Q: What does DFT-r2SCAN give for an In atom (neighbours O at 2.04, 2.08, 2.15, 2.19 and 2.28 Å; nearest metal Ga at 2.93 Å; 3.85 Å from the defect) at interstitial H (charge 0; as H on metal; nearest metals Zn at 1.8 Å, Ga at 2.3 Å, Zn at 2.4 Å, Ga at 2.5 Å and Ga at 3.3 Å) in melt-quenched amorphous InGaZnO<sub>4</sub> (quench rate 270 K/ps) (remark: a learned potential made the glass; the structure isn't a minimum in HSE06; this form is never the stable one in HSE06)?
A: The integrated s spin density within the atom's PAW sphere is 0.001 electrons, the p-electron spin moment of the atom within its PAW sphere is 0.000 electrons and the d spin density integrated over the atom's PAW sphere is 0.001 electrons.

Task: estimate the harmonic transition-state theory on optB88-vdW//rev-vdW-DF2 result for the surface reaction C<sub>2</sub>H<sub>2</sub>* + O* ⟶ CHC* + OH* on the Ru(10-15) slab (remark: the same calculation in rev-vdW-DF2 missed its lab check on barriers).
Answer: log10 k<sub>fwd</sub> (s⁻¹ per site, unit coverages) at 200 °C -3.2, log10 k<sub>fwd</sub> (s⁻¹ per site, unit coverages) at 300 °C -0.4, log10 k<sub>fwd</sub> (s⁻¹ per site, unit coverages) at 400 °C 1.6 and 300 °C reverse rate constant per site at unit coverages, log10(k/s⁻¹) -2.0

Task: estimate the RPBE//r2SCAN+rVV10 result for the removal of one surface atom as Mo(g) on initially clean Mo(100) after adsorption of 15.2 N atoms per nm² (surface unit cell of 0.79 nm²) (remark: not checked against measurements; a rebuilt layer, which a real surface needn't reach; an upper bound; r2SCAN+rVV10's magnetism here may be an artefact).
Answer: lowest removal energy found among the sites, with any ligands supplied by the surface 5.13 eV

Q: What does PBE0-D3(BJ) give for the gas-phase reaction Pd(dmamp)2 → Pd(dmamp) + dmamp (dmamp: 1-dimethylamino-2-methyl-2-propoxo) (remark: not checked against measurements)?
A: The bond dissociation enthalpy at 298 K is 381.5 kJ mol⁻¹ and the entropy of reaction, ΔS<sub>rxn</sub> (T = 298 K, P = 1 bar) is 257 J/(mol K).